r2SCAN + SOC run on CuZn(SeO3)2 (P21/c) finished: copper orbital moment m_orb for the [0.38 0 1] spin direction = 0.035 μB, orbital moment μL of Cu for b-axis magnetisation = 0.035 μB